Ti3Zr2HfN6 in Cm, No. 8, (001) plane strained biaxially by -1.5% by SCAN => mean density of states in a window of roughly ±0.4 eV centred on E_F 0.349 states/eV per atom